At the hybrid DFT (HSE06) level, MoPt<sub>2</sub>Se<sub>8</sub>V [P2] (remark: doubtful) shows a net magnetization of 0.08 Bohr magnetons per atom.
According to DFT (PBEsol), Co<sub>2</sub>Mn<sub>13</sub> [C2/m] (at 5 GPa) (remark: doubtful) has a net magnetization of 0.11 Bohr magnetons per atom.
According to DFT (r2SCAN), AlB2-type PuB2 [P6/mmm] (+3% uniaxial strain along [0001]) (remark: not the ground state) has a net magnetization of 1.48 Bohr magnetons per atom.
At the PBEsol+SOC level, AgAlCoCu [Pmmm] (at the lattice parameters of PtAgCuAl) shows a net magnetization of 0.00 Bohr magnetons per atom.
According to hybrid DFT (HSE06), Fe6IrGa [R-3m] has a net magnetization of 2.28 Bohr magnetons per atom.
At the DFT (r2SCAN) level, CuHf<sub>5</sub>Mn<sub>4</sub> [P4/mmm] (+2.4% strain applied along the [110] axis) shows a net magnetization of 0.22 Bohr magnetons per atom.
According to DFT (PBEsol), MoCo3Pt2Ni2 [P-4m2] (at 4 GPa) has a net magnetization of 0.60 Bohr magnetons per atom.
According to r²SCAN+rVV10, Nb3Co [P4/mmm] has a net magnetization of 0.30 Bohr magnetons per atom.
According to DFT (r2SCAN), Co<sub>5</sub>Ir<sub>2</sub> [R-3m] ((0001) biaxial strain, ε = +1.5%) has a net magnetization of 1.53 Bohr magnetons per atom.
At the DFT (PBEsol) level, ScTiMn2 [P4/mmm] shows a net magnetization of 0.64 Bohr magnetons per atom.
According to hybrid DFT (HSE06), HfN<sub>4</sub>VZr<sub>2</sub> [C2] (ferromagnetic) has a net magnetization of 0.28 Bohr magnetons per atom.
According to DFT (r2SCAN), Co<sub>5</sub>CrCu<sub>2</sub> [I4/mmm] (remark: doubtful) has a net magnetization of 0.65 Bohr magnetons per atom.
According to DFT (PBEsol), B<sub>2</sub>MnO<sub>6</sub>Sr [R-3] (120° spin spiral) has a net magnetization of 0.00 Bohr magnetons per atom.
At the DFT (r2SCAN) level, HfFeSb [P63mc] shows a net magnetization of 0.42 Bohr magnetons per atom.
At the DFT (r2SCAN) level, Co<sub>2</sub>Si<sub>4</sub>TiW [P2/m] shows a net magnetization of 0.14 Bohr magnetons per atom.
At the HISS level, Al<sub>3</sub>GeMnSiY<sub>3</sub> [P-6] (antiferromagnetic order between adjacent (10-11) planes) shows a net magnetization of 0.00 Bohr magnetons per atom.
According to SOGGA, Ni<sub>7</sub>Si [Fm-3m] (+1.2% strain applied along the [111] axis) has a net magnetization of 0.30 Bohr magnetons per atom.
According to r²SCAN+SOC, Co2CuAl [P4/mmm] (on the lattice of Ru2CuAl) has a net magnetization of 0.68 Bohr magnetons per atom.
At the DFT (LDA) level, Ag<sub>3</sub>Al<sub>3</sub>Co<sub>2</sub> [P4/mmm] shows a net magnetization of 0.08 Bohr magnetons per atom.
At the r²SCAN+rVV10 level, Al<sub>4</sub>Co<sub>2</sub>Ru [R3m] shows a net magnetization of 0.46 Bohr magnetons per atom.
According to r²SCAN+SOC, Mn<sub>3</sub>Si [Fm-3m] has a net magnetization of 0.75 Bohr magnetons per atom.
At the DFT (LDA) level, F<sub>6</sub>RhZn [R-3] shows a net magnetization of 0.12 Bohr magnetons per atom.
At the DFT (LDA) level, Cl<sub>2</sub>CrF<sub>4</sub>La [I4/mmm] ((001) biaxial strain, ε = +1%) shows a net magnetization of 0.38 Bohr magnetons per atom.
At the DFT (r2SCAN) level, Fe<sub>6</sub>SiSn [P4/mmm] shows a net magnetization of 1.74 Bohr magnetons per atom.